Formula; Symmetry; System; Theory; Remark; Result
orthorhombic BaO6PbZr2; Pmm2; (001) in-plane biaxial strain of +1%; r²SCAN; -; electron effective mass 0.74 electron masses
Ge3SiO8; C2/m; -; PBEsol; -; "density 5.696 g/cm³; mean distance to the nearest neighbour 1.833 Å; lattice constant a 8.738 Å; lattice constant b 5.691 Å; lattice constant c 4.385 Å; β of the conventional cell 90.13 °"
tetragonal Ba2OPbSr; P4/mmm; ε_biax = +3.6% in the (001) plane, all other strains zero; PBE; -; mean in-plane stress, positive in tension 2.345 GPa
trigonal Hg2SSe; P3m1; (0001) in-plane biaxial strain of -1.2%; PBEsol; without LO-TO splitting; highest zone-center phonon 250 cm⁻¹
InGa3As4; Cm; +1.6% biaxial strain in the (100) plane; PBE; -; "lattice constant a 15.38 Å; lattice constant b 4.205 Å; lattice constant c 7.287 Å; density 4.986 g/cm³; mean distance to the nearest neighbour 2.533 Å; shortest distance from As to its first shell of neighbours 2.502 Å"
rhombohedral Al6GaN7; R3m; P = 5 GPa; PBEsol; -; hole mass (harmonic mean over directions) 0.730 m_e
tetragonal O6Sr2TiZr; I4/m; -; r²SCAN; -; volume 13 Å³ per atom
trigonal ClMn2P; P3m1; alternating spin-up and spin-down (11-20) planes; TPSS; doubtful: it includes the strain energy of another functional's geometry; energy relative to the ferromagnetic start 73.54 meV per Mn atom
GaAl5P6; Cm; -; r²SCAN; -; calculated smallest direct gap 2.285 eV
Co3NiSi4; R3; -; MACE-MPA-0 (machine-learned potential); -; volume 11 Å³ per atom
monoclinic Br2CuFV; P2/m; P = 2.5 GPa; PET-OMat-S (machine-learned potential); -; volume 20 Å³ per atom
tetragonal O4TiV; I-4m2; -; PBE; -; "lattice constant a 3.771 Å; lattice constant c 9.576 Å; density 3.970 g/cm³; mean distance to the nearest neighbour 1.929 Å; shortest distance from O to its first shell of neighbours 1.922 Å; longest distance from O to its first shell of neighbours 2.024 Å"